crystal  space group  case  theory  calculated largest energy gap near the Fermi level [eV]  calculated highest occupied to lowest unoccupied eigenvalue gap [eV]
tetragonal scheelite BiVO4  I41/a  -  r2SCAN  2.320  2.320
PbTiO3  Pm  Ga on the Pb site, 1 out of 6  PBE  1.134  0.548
ordered Hf0.25Zr0.75O2  Pmm2  -  RPBE  4.178  4.178
Ga4Se3S  P3m1  Te substituting for Se (site 2 of 3), 1 in 12  HSE06@PBE  1.604  1.604